Calculated properties

Crystal & Space group & Functional & Remark & Result \\
\hline
Mn4CoPtNi4 & P4/m & DFT (r2SCAN) & not the ground state; doubtful: the run may have ended in a false, metastable or unconverged electronic or spin state & near-Fermi-level density of states (DOS, window half-width ≈ 0.2 eV) 0.657 states/eV per atom; degree of spin polarisation around EF -35.53 %; largest atomic spin magnetic moment 3.610 μ_B \\
BaLuCuNiO5 & P4mm & PBEsol+SOC & - & near-Fermi-level density of states (DOS, window half-width ≈ 0.2 eV) 0.410 states/eV per atom \\